oxygen atom transfer between IrCl(CO)2 and N2O to give IrOCl(CO)2 and N2 in the gas phase by transition-state theory with Eckart tunneling on ωB97M-V//ωB97X-D3(BJ) (remark: this method missed its lab check on rates; part of the path wasn't followed, so the barrier may be higher; needs a change of spin, so may be far slower; strong spin-orbit coupling is left out; a far lower saddle may exist) => log10 of the rate constant in cm³ molecule⁻¹ s⁻¹ (100 °C, singlet path, high-pressure limit) -25.3, log10 of the rate constant in cm³ molecule⁻¹ s⁻¹ (200 °C, singlet path, high-pressure limit) -22.7, log10 of the rate constant in cm³ molecule⁻¹ s⁻¹ (300 °C, singlet path, high-pressure limit) -20.9, log10 of the rate constant in cm³ molecule⁻¹ s⁻¹ (400 °C, singlet path, high-pressure limit) -19.7
the reaction Al(EtCp)Cl2* → AlCl2* + (EtCp)* on Al/Ru-terminated RuAl(110) by optB88-vdW//rev-vdW-DF2 (remark: the same calculation in rev-vdW-DF2 missed its lab check; an adsorbate's ring lies on the surface, and has nearly left its metal) => activation barrier from the adsorbed reactant 0.40 eV